Computed values

With r²SCAN-D4//ωB97X-D3(BJ), we obtain for the encounter complex of HfI₄ and (CH₃)₃CNH₂ in the gas-phase protolysis yielding Hf((CH₃)₃CNH)I3 and HI (in the singlet electronic state) (remark: not checked against measurements) an enthalpy relative to the separated reactants at 298 K of -73.9 kJ/mol.